At the PBE+D2 level, AgLiCl2 (space group R-3m) shows a theoretical minimum direct energy gap of 3.058 eV.

At the GGA-PBEsol level, Pb<sub>4</sub>SnS<sub>4</sub>Te (space group R3m) (+4.5% uniaxial strain along [010]) shows a c-axis lattice parameter of 50.76 Å, a density ρ of 7.389 g/cm3, an avg. NN distance r<sub>NN</sub> of 2.934 Å, a minimum distance from S to its nearest neighbors of 2.833 Å, a largest S–ligand distance in the first coordination shell of 2.998 Å and an average lateral strain of -1.514 %.